Fe3GaAl2 [P4/mmm, tetragonal] by AM05 (remark: doubtful: the cell isn't fully relaxed) -> volume 11.6 Å³/atom